Ti₆PtIn (Pm3̄); HSE; electronic density of states near the Fermi level (within about 0.2 eV): 0.595 states/eV per atom; modulus of rigidity (Hill average): 67.54 GPa; Young's modulus (Voigt–Reuss–Hill average): 175.5 GPa; second-order elastic constant C11: 256.8 GPa; second-order elastic constant C12: 90.27 GPa; second-order elastic constant C44: 58.69 GPa
Mg₄GaPb (P4/mmm); GGA-PBEsol; cell volume per atom: 24.4 Å3/atom
Nb₃WO₆ (R3); r²SCAN; electronic density of states near the Fermi level (within about 0.2 eV): 0.656 states/eV per atom
CrPdAu₆ (C2/m); r²SCAN; formation energy: -0.09 eV/atom
Pb₂SiTeSe₃ (P2₁/m); r²SCAN; D_calc: 6.438 g/cc; ⟨dNN⟩: 2.494 Å; cell length a: 7.138 Å; unit-cell parameter b: 6.913 Å; cell length c: 8.849 Å; conventional-cell β: 107.6 °
Cd₃Zn₃S₂Se₄ (P3m1); r²SCAN; bulk modulus K: 61 GPa
Y₂Co₅As₂ (P4/mmm); PET-OMat-S (machine-learned potential); lowest zone-center optical phonon frequency (negative if imaginary): 84.76 1/cm
K4NiPdS4 (C2/m); MACE-MPA-0 (machine-learned potential) (remark: without LO-TO splitting); top zone-centre optical mode: 350 1/cm
V₃PtB₄ (Pmmm), (001) biaxial strain, ε∥ = +3%, ε⊥ = 0; GGA-PBEsol; electronic density of states near the Fermi level (within about 0.2 eV): 0.801 states/eV per atom; E_strain: 28.90 meV atom⁻¹; mean in-plane stress (negative in compression): 15.91 GPa
LiFeF₆ (R3̄); HSE; effective mass of electrons: 3.50 m_0
Fe6InSb (P4/mmm), +3.6% biaxial strain in the (001) plane, other dimensions held; HSE; electronic density of states near the Fermi level (within about 0.2 eV): 0.388 states/eV per atom; spin polarisation near the Fermi level: -53.64 %; maximum spin magnetic moment on a single atom: 3.220 μB; E_strain: 24.97 meV atom⁻¹; mean in-plane stress (negative in compression): 6.822 GPa
V6NiP (P3); HISS; electronic density of states near the Fermi level (within about 0.4 eV): 0.636 states/eV per atom
ZrSc₂Ti₃Sn₃ (Amm2); r2SCAN+SOC; cell volume per atom: 21.2 Å3/atom
Pb₃SnSe₂Te₂ (P4/mmm); GFN1-xTB (tight binding); cell volume per atom: 27.1 Å3/atom
NaZrPO₅ (C2/c), under biaxial strain of +2.4% in the (001) plane; r²SCAN (remark: doubtful); hole conductivity effective mass (directional harmonic mean): 0.884 m_0
HfZr₂N (Immm), under biaxial strain of +1.5% in the (001) plane; SCAN; calculated band-gap energy: 0.00 eV